Computed values

Ru(chd)(CO)3 adsorbed on Ru(0001) precovered with 10.1 O per nm², 1.59 nm² cell, chd: 1,3-cyclohexadiene / rev-vdW-DF2 / shortest bond from adsorbate Ru to surface Ru 2.73 Å / shortest bond from adsorbate C to surface Ru 2.19 Å / shortest bond from adsorbate O to surface Ru 2.15 Å / longest Ru-C bond length within the adsorbate 2.26 Å / longest C-C bond length within the adsorbate 1.54 Å / longest C-O bond length within the adsorbate 1.25 Å